Ti6NbAl5 (space group P2/m, No. 10)
functional: MACE-MPA-0 (machine-learned potential)
formation energy: -0.34 eV/atom

Sr3Fe2SnSe9 (space group P-3m1, No. 164)
functional: PBEsol
formation energy: -0.72 eV/atom